{"formula": "ordered Cd0.5Zn0.5Te", "sg": "R3m", "case": "under biaxial strain of -3.6% in the (0001) plane, other dimensions fixed", "xc": "bond-order (force field)", "lowest ω_opt(Γ) (< 0 if imaginary) [1/cm]": 60.81}
{"formula": "ordered In0.5Ga0.5N", "sg": "P-4m2", "case": "-3% equibiaxial strain in (001)", "xc": "GFN1-xTB (tight binding)", "lowest ω_opt(Γ) (< 0 if imaginary) [1/cm]": 101.7}
{"formula": "BaSrTi2O6", "sg": "Fm-3m", "case": "-1.5% uniaxial strain along [111]", "xc": "CHGNet 0.3.0 (machine-learned potential)", "lowest ω_opt(Γ) (< 0 if imaginary) [1/cm]": -159.6}
{"formula": "C2NbV", "sg": "P-6m2", "case": "under biaxial strain of -3% in the (0001) plane, other dimensions fixed", "xc": "GGA-PBEsol", "lowest ω_opt(Γ) (< 0 if imaginary) [1/cm]": 231.0}
{"formula": "niobia (Nb2O5)", "sg": "Pmmn", "xc": "MACE-MPA-0 (machine-learned potential)", "lowest ω_opt(Γ) (< 0 if imaginary) [1/cm]": 40.03}
{"formula": "GeIn2O7Si", "sg": "Cm", "case": "under biaxial strain of +1.5% in the (100) plane, other dimensions fixed", "xc": "MACE-MPA-0 (machine-learned potential)", "lowest ω_opt(Γ) (< 0 if imaginary) [1/cm]": 95.99}
{"formula": "ordered Ga0.25Sc0.75N", "sg": "Pmm2", "xc": "GGA-PBE", "lowest ω_opt(Γ) (< 0 if imaginary) [1/cm]": -78.43}
{"formula": "NiPd4Pt3Si8", "sg": "Pm", "xc": "MACE-MPA-0 (machine-learned potential)", "lowest ω_opt(Γ) (< 0 if imaginary) [1/cm]": 54.69}